First-principles data

1. O vacancy close to the Ge(110)/GeO2 interface, 0.6 Å into the amorphous GeO2 from interface 1, at a site bonded to 2 Ge, Fermi level at the VBM of Ge, against O2 molecules: r²SCAN (remark: one site in one model; not checked against measurements) defect formation energy in charge state +1 3.74 eV, defect formation energy in charge state 0 2.68 eV
2. atomic H adsorbed on Ir(211) precovered with 5.5 O per nm², 1.09 nm² cell: rev-vdW-DF2 (remark: this method missed its lab check on clean surfaces) formation energy w.r.t. H2 gas -0.43 eV, shift in adsorption energy vs. the clean surface (positive if weaker) 0.33 eV
3. RhO(MeCp) adsorbed on Rh(100): optB88-vdW//rev-vdW-DF2 (remark: the same calculation in rev-vdW-DF2 missed its lab check; a bond is so stretched that an adsorbate may be little more than its pieces) formation energy referenced to solid Rh and gas-phase CH4, H2O and H2 5.03 eV
4. Al(CH3)2Cp adsorbed on Al-terminated NiAl(100): rev-vdW-DF2 (remark: this method missed its lab check; an adsorbate's ring lies on the surface, and has nearly left its metal) formation energy (against Al(CH3)2Cp(g)) -2.70 eV, formation energy w.r.t. Al(s) + CH4(g) + H2(g) 4.34 eV
5. chlorine substituting for oxygen in amorphous gallium zinc oxide with Ga:Zn = 1:5, at an O site originally bonded to Ga at 1.80 Å, Ga at 1.82 Å, Zn at 1.96 Å, Fermi level at the conduction band minimum, against ½Cl2 and ½O2: DD-PBE0 (remark: a learned potential made the glass; not checked against measurements; one site in one model; includes a lasting rearrangement of the glass) formation energy in charge state +1 2.26 eV
6. CH2OH adsorbed on Ru(10-15) precovered with 2,3-dimethylbutadiene at 1.2 molecules per nm², 1.69 nm² cell, dmbd: 2,3-dimethylbutadiene: RPBE//rev-vdW-DF2 (remark: the same calculation in rev-vdW-DF2 missed its lab check on clean surfaces) ΔE_f (vs. CH4(g), H2O(g), H2(g)) 1.19 eV
7. F_O in low-density a-InGaZnO4 (5.53 g/cm³), at an O site originally bonded to Zn at 1.82 Å, Ga at 1.90 Å, In at 2.21 Å, In at 2.49 Å, Fermi level at the conduction band minimum, against ½F2 and ½O2: r²SCAN (remark: a learned potential made the glass; not checked against measurements; one site in one model) formation energy in charge state +1 -0.28 eV
8. interstitial chlorine in amorphous indium gallium zinc oxide (In:Ga:Zn = 5:1:3), mean over sites, Fermi level at the conduction band minimum, against ½Cl2: DD-PBE0 (remark: a learned potential made the glass; not checked against measurements) formation energy in charge state -1 -0.82 eV
9. CHCCHCHCHC adsorbed on the Al/Ru-terminated RuAl(110) surface: RPBE//rev-vdW-DF2 (remark: the same calculation in rev-vdW-DF2 missed its lab check) formation energy relative to CH4(g) and H2(g) 7.46 eV
10. interstitial O near the a-HfO2/a-In3GaZn2O8 interface, 4.3 Å into the amorphous In3GaZn2O8 from interface 2, bonded to 1 In + 2 O at charge +2, bonded to 3 In + 1 Zn at charge -2, Fermi level at the VBM of amorphous In3GaZn2O8, against O2 molecules: r²SCAN (remark: one site in one model; its depth differs with its charge; not checked against measurements) defect formation energy in charge state +1 1.44 eV
11. cyclo[C(CH3)(SiH2)CHCHCHCH]* on ZrSi2(021), Si termination, indexed with c < a < b: optB88-vdW//rev-vdW-DF2 (remark: the same calculation in rev-vdW-DF2 missed its lab check) ΔE_f (vs. CH4(g), SiH4(g), H2(g)) 5.03 eV
12. self-trapped holes (a peroxide at charge +2) in amorphous Ga-Zn oxide (Ga:Zn = 2:1), on atoms within a few Å of an O site at the top of the valence band, originally bonded to Ga at 1.82 Å, Zn at 1.85 Å, Zn at 1.91 Å, Fermi level at the conduction band minimum, against the perfect film: HSE (remark: a learned potential made the glass; not checked against measurements, and a related check on crystals missed; one site in one model) formation energy in charge state +2 4.70 eV
13. atomic N adsorbed on Si-terminated NbSi2(10-12) precovered with 5.9 N per nm², 1.53 nm² cell: r²SCAN+rVV10//rev-vdW-DF2 (remark: the same calculation in rev-vdW-DF2 missed its lab check on clean surfaces; the surface itself rearranges; the layer rearranges into a lower form than its reference) formation energy relative to NH3(g) and H2(g) 0.21 eV, shift in adsorption energy vs. the clean surface (positive if weaker) 0.48 eV
14. fluorine substituting for oxygen in amorphous indium zinc oxide with In:Zn = 1:1, at an O site originally bonded to Zn at 1.97 Å, In at 2.17 Å, In at 2.17 Å, In at 2.22 Å, Fermi level at the conduction band minimum, against ½F2 and ½O2: HSE06 (relaxed in HSE06) (remark: a learned potential made the glass; not checked against measurements; one site in one model) formation energy in charge state +1 -1.93 eV
15. SiHCl2 adsorbed on Si-terminated CoSi2(111) precovered with 1.3 iPr-amd per nm², 1.49 nm² cell, iPr-amd: N,N'-diisopropylacetamidinate: rev-vdW-DF2 (remark: this method missed its lab check on clean surfaces) ΔE_f (vs. HCl(g), SiH4(g), H2(g)) -2.73 eV
16. C_i near SiO2/4H-SiC on the polar (0001) and (0001̄) faces (model 3), 4.9 Å into the amorphous SiO2 from interface 1, the Si face, (0001), of 4H-SiC against SiO2, bonded to 1 O + 1 Si at charge +2, bonded to 1 O + 2 Si at charge -1, Fermi level at the VBM of 4H-SiC, against graphite: HSE (remark: one site in one model; not checked against measurements) defect formation energy in charge state +1 4.71 eV
17. interstitial O defect in the near-interface region of an Al2O3/4H-SiC(0001) stack, 0.4 Å into the amorphous Al2O3 from interface 2, the C face, (000-1), of 4H-SiC against Al2O3, bonded to 3 Si at charge +2, bonded to 2 Al + 1 C at charge -2, Fermi level at the VBM of 4H-SiC, against O2 molecules: HISS (remark: one site in one model; includes a wider rearrangement of the stack; the defect moves or rebonds away from this site; its depth differs with its charge; not checked against measurements) defect formation energy in charge state +2 -5.51 eV, defect formation energy in charge state +1 -3.27 eV
18. SiHCl2 adsorbed on Ni-terminated δ-Ni2Si(100) (axes b < a < c) precovered with 22.9 Ni per nm², 1.05 nm² cell: RPBE//rev-vdW-DF2 (remark: the same calculation in rev-vdW-DF2 missed its lab check on clean surfaces) ΔE_f (vs. HCl(g), SiH4(g), H2(g)) -2.91 eV, shift in adsorption energy vs. the clean surface (positive if weaker) -0.58 eV
19. interstitial O in amorphous In-Ga-Zn oxide (In:Ga:Zn = 3:1:2), at a site where it rests at charge 0 as a peroxide ion, with O bonded to Zn at 1.99 Å, In at 2.29 Å, In at 2.36 Å, and O bonded to In at 2.15 Å, In at 2.48 Å, Fermi level at the conduction band minimum, against ½O2: HSE (remark: a learned potential made the glass; not checked against measurements, and a related check on crystals missed; one site in one model) formation energy in charge state 0 1.18 eV, formation energy in charge state -2 -0.52 eV
20. NH2NH adsorbed on Mo(321) precovered with 2.4 (Cp) per nm², 1.67 nm² cell: optB88-vdW//rev-vdW-DF2 (remark: the same calculation in rev-vdW-DF2 missed its lab check on clean surfaces; the layer has a lower arrangement that the search missed) formation energy relative to NH3(g) and H2(g) 0.20 eV
21. Pt(PF3)2 adsorbed on Si-terminated PtSi(011) (axes b < a < c) precovered with 10.1 Si per nm², 1.58 nm² cell: r²SCAN+rVV10//rev-vdW-DF2 (remark: the same calculation in rev-vdW-DF2 missed its lab check on clean surfaces) formation energy referenced to solid Pt and gas-phase HF, PH3 and H2 -6.17 eV, shift in adsorption energy vs. the clean surface (positive if weaker) -0.12 eV
22. Al(CH3)2 adsorbed on the Cl-precovered (5.9 nm⁻²), Al/Rh-terminated RhAl(110) surface, 1.01 nm² cell: optB88-vdW//rev-vdW-DF2 (remark: the same calculation in rev-vdW-DF2 missed its lab check on clean surfaces) formation energy w.r.t. Al(s) + CH4(g) + H2(g) -0.32 eV, shift in adsorption energy vs. the clean surface (positive if weaker) -0.13 eV
23. a Si vacancy near the interface of HfO2 on Si(001), 3.0 Å into the Si from interface 2, the lower (001) face of Si against HfO2, at a site bonded to 4 Si, Fermi level at the VBM of Si, against Si: HISS (remark: one site in one model; not converged with the cell's size; not checked against measurements) defect formation energy in charge state +2 3.46 eV
24. Al vacancy near the heterointerface of Al0.5Ga0.5N grown pseudomorphically on GaN(0001), 3.5 Å into the Al0.5Ga0.5N from interface 2, the N face, (000-1), of GaN against Al0.5Ga0.5N, at a site bonded to 4 N, Fermi level at the VBM of GaN, against fcc Al: HSE (remark: one site in one model; a broken-symmetry spin state; a hybrid's energy for a metal is a doubtful reference; not checked against measurements) defect formation energy in charge state +1 9.13 eV